With TASK, we obtain for interstitial H near the interface of amorphous HfO2 on amorphous SiO2 (4.0 Å into the amorphous HfO2 from interface 2, bonded to 1 O at charge +1, bonded to 3 Hf at charge -1) (remark: one site in one model; the H stays a proton, with its electrons on the stack's own atoms; not converged with the cell's size; its depth differs with its charge; the same calculation in HSE06 missed its lab check) an effective correlation energy U (negative for negative-U behavior), charge state 0 of -2.30 eV.